First-principles data

Formula & Space group & System & Method & Remark & Surface formation energy [J/m²] \\
\hline
Y2PdAs2 & P63mc & (11-20) surface, 4.2 Å film & SevenNet-0 (machine-learned potential) & - & 1.1 \\
CdZn2S3 & P31m & (10-10) surface, 5.8 Å film & BLYP+D3 & doubtful: it includes the strain energy of another functional's geometry & 0.8 \\
TiV3 & Cmcm & (010) surface, 8.6 Å film & r2SCAN & - & 2.3 \\
MgYRh4Sb2 & R-3m & (11-20) surface, 6.7 Å film & r2SCAN & doubtful: the cells may differ in a second way, such as a distortion that only some of them made, so their differences needn't come from the stated change & 1.3 \\
CsLaSTe & R3m & (11-20) surface, 4.5 Å film & optB88-vdW & doubtful: it includes the strain energy of another functional's geometry & 0.5 \\
CdSbO2Cl (010) & P21/m & 12.0 Å thick & MACE-MPA-0 (machine-learned potential) & - & 0.4 \\
VCsI3 (10-10) & P63/mmc & 20.7 Å thick & r2SCAN+D3(BJ)-ATM & not the ground state & 0.2 \\
PdRb2F3Br (110) & Amm2 & 3.6 Å thick & PBEsol & doubtful: the cells may differ in a second way, such as a distortion that only some of them made, so their differences needn't come from the stated change & 0.1 \\
HgMnTe2 (11-20) & R-3m & 5.7 Å thick & r2SCAN & doubtful: it includes the strain energy of another functional's geometry & 0.4 \\
MnCo5 & P4/mmm & (101) surface, 7.1 Å film & LDA & doubtful: it includes the strain energy of another functional's geometry & 3.6 \\
VHf2CN2 (11-20) & P3m1 & 7.9 Å thick & MACE-MPA-0 (machine-learned potential) & - & 2.4 \\
HfGeO4 & P-421m & (100) surface, 9.2 Å film & rSCAN & doubtful: it includes the strain energy of another functional's geometry & 1.3 \\
Sn4AuPt2 (10-11) & R-3m & 11.3 Å thick & PET-OMat-S (machine-learned potential) & - & 0.6 \\
Mg8PdAu2 & Immm & (001) surface, 6.2 Å film & HSE06 & doubtful: it includes the strain energy of another functional's geometry & 0.9 \\
HgCdMgS3 (010) & Imm2 & 8.2 Å thick & r2SCAN & - & 0.4 \\
Sc4NS (010) & C2/m & 5.0 Å thick & PET-OMat-S (machine-learned potential) & - & 1.2 \\
BiCuBa (110) & I41md & 8.3 Å thick & HISS & doubtful: it includes the strain energy of another functional's geometry & 0.5 \\
ordered Mg0.5Hg0.5O (001) & C2/c & 10.7 Å thick & r2SCAN-L & doubtful: it includes the strain energy of another functional's geometry & 0.4 \\
CrRb2Cl4 (001) & I4/mmm & 7.9 Å thick & PBEsol & - & 0.1 \\
Al2PN (010) & Cm & 15.6 Å thick & PET-MAD-S 1.6 (machine-learned potential) & - & 1.0 \\
TiIn3 & I4/mmm & (100) surface, 4.2 Å film & PET-OMAD-S (machine-learned potential) & - & 1.1 \\
ScYN2 (010) & C2/m & 9.9 Å thick & PET-MAD-S 1.6 (machine-learned potential) & - & 2.3 \\
CrNaF6 (001) & Fm-3m & 4.1 Å thick & r2SCAN+rVV10 & doubtful: the reference from which the result counts may be unsound & 0.1 \\
NbSn2 & I4/mcm & (100) surface, 10.3 Å film & HSE06 & doubtful: it includes the strain energy of another functional's geometry & 1.8 \\